| crystal | space group | method | X-ray absorption cross section at the first maximum of the sulfur K edge in the full-core-hole approximation [Mb] | energy of the first absorption maximum at the sulfur K edge in the full-core-hole (FCH) approximation [eV] | S K-edge E0 (first inflection, FCH) [eV] | energy of the strongest S K-edge peak (full core hole) [eV] |
|---|---|---|---|---|---|---|
| CuS2Br6 | P-1 | r2SCAN, with a whole hole | 0.562 | 2471.59 | 2471.1 | 2471.6 |
| La2SBr2 | R-3m | r2SCAN, with a whole hole | 0.159 | 2473.26 | 2471.5 | 2475.2 |
| CuBa2S2Br2 | I4/mmm | r2SCAN, with a whole hole | 0.037 | 2468.98 | 2468.2 | 2473.6 |